1. Si(100)-(2×1), with one H on each dimer atom, reaction Si-H* + HfCp(OMe)3 → Si-Hf(C5H5)(OMe)2* + MeOH (HfCp(OMe)3 = (cyclopentadienyl)trimethoxohafnium), 1.18 nm² cell: HSE06-D3(BJ)//r2SCAN+rVV10 (remark: r2SCAN+rVV10 missed its lab check on barriers) E_TS − E_IS, with the adsorbed state as initial state (IS) 1.05 eV, TS energy relative to separated reactants 0.36 eV